Computed values

Task: estimate the PBEsol0 result for Cd<sub>2</sub>Al<sub>3</sub>GaTe<sub>8</sub> (space group C2, no. 5).
Answer: computed E<sub>g</sub> (direct) 2.988 eV

Q: What does DD-r²SCANH give for Mg2AsN3 (space group Cmc21)?
A: The computed E<sub>g</sub> (direct) is 5.050 eV.